Calculated properties

MgPd5 (space group Cmmm)
functional: r2SCAN
maximum first-shell bond length around palladium: 2.800 Å